We ran HSE06 on cubic Al₅Yb₃O₁₂ (Ia3̄d) and found that its calculated Eg (direct) is 5.05 eV. When Ac2SnI2 (R-3m) is calculated with HSE06, the calculated Eg (direct) is 0.84 eV. When Mg2CdSe3 (Cmc21) is calculated with HSE06, the calculated Eg (direct) is 2.98 eV and the calculated band gap with SOC is 2.85 eV. When Au2SiO3 (P212121) is calculated with HSE06, the calculated Eg (direct) is 2.15 eV and the calculated band gap with SOC is 1.63 eV. We ran HSE06 on rhombohedral GdNaSe₂ (R3̄m) and found that its calculated Eg (direct) is 2.71 eV and its calculated band gap with SOC is 2.58 eV. We ran HSE06 on monoclinic Cu₂SiTe₃ (Cc) and found that its calculated Eg (direct) is 1.06 eV, its calculated band gap with SOC is 0.82 eV, its density is 5.66 g/cm³ and its energy relative to competing phases is -5 meV per atom. Experiment gives Cu2SiTe3 (phase not stated) a density of 5.47 g/cm³. When r-BS is calculated with HSE06+D3, the calculated Eg (direct) is 4.21 eV, the density is 2.71 g/cm³ and the energy relative to competing phases is -85 meV per atom. We ran HSE06 on zircon-type TaBO₄ and found that its calculated Eg (direct) is 5.30 eV, its density is 8.04 g/cm³ and its energy relative to competing phases is -56 meV per atom. As measured, it has a density of 7.86 g/cm³ (behierite). We ran HSE06 on PrAsO3 (P21/c) (remark: 4f levels left out) and found that its calculated Eg (direct) is 4.96 eV and its calculated band gap with SOC is 4.91 eV. We ran HSEsol on monoclinic GaCsP (C2/m) and found that its calculated Eg (direct) is 1.30 eV, its calculated band gap with SOC is 0.92 eV and its density is 4.56 g/cm³. We ran HSE06 on monoclinic Tm₂CaTe₄ (P2/m) (remark: 4f levels left out) and found that its calculated Eg (direct) is 1.20 eV and its calculated band gap with SOC is 0.89 eV. When orthorhombic HfTeSe₄ (Cmc2₁) is calculated with HSE06, the calculated Eg (direct) is 0.69 eV. When triclinic Y₄AuO₁₆P₃ (P1) is calculated with HSE06, the calculated Eg (direct) is 2.28 eV. We ran HSE06 on monoclinic YBaCl₅ (C2/c) and found that its calculated Eg (direct) is 5.45 eV. We ran HSE06 on orthorhombic Y₂CN₃Br (Cmmm) and found that its calculated Eg (direct) is 3.62 eV and its calculated band gap with SOC is 2.89 eV. We ran HSE06 on rhombohedral KSbTe₂ (R3̄m) and found that its calculated Eg (direct) is 1.66 eV and its calculated band gap with SOC is 1.03 eV. When tetragonal BeHgTe₂ (I4̄2d) is calculated with HSE06, the calculated Eg (direct) is 1.83 eV. We ran HSE06 on triclinic MoScO₄ (P1̄) (no spin) and found that its calculated Eg (direct) is 2.02 eV and its density is 4.98 g/cm³. We ran HSE06 on tetragonal AuLaO (P4/nmm) and found that its calculated Eg (direct) is 0.89 eV. We ran HSE06 on tetragonal Sr₃SiO₅ (I4/mcm) and found that its calculated Eg (direct) is 5.59 eV and its calculated band gap with SOC is 5.56 eV. We ran r2SCANh on Al2SiTe (I-42d) and found that its calculated Eg (direct) is 1.70 eV, its calculated band gap with SOC is 1.58 eV and its density is 3.31 g/cm³. When gamma-GeTe is calculated with HSE06, the calculated Eg (direct) is 0.60 eV. We ran HSE06 on K3SiTe3 (C2/m) and found that its calculated Eg (direct) is 2.88 eV and its calculated band gap with SOC is 2.54 eV. We ran HSE06 on Ag2BeSiS4 (Pc) and found that its calculated Eg (direct) is 3.58 eV and its calculated band gap with SOC is 3.55 eV.